Computed values

| crystal | symmetry | system | theory | volume [Å³/atom] |
|---|---|---|---|---|
| Ag₇Al | P1̄, triclinic | - | r2SCAN | 17.0 |
| Ag3CuSe2 | R32 | -1% biaxial strain in the (11-20) plane | vdW-DF-C09 | 20.9 |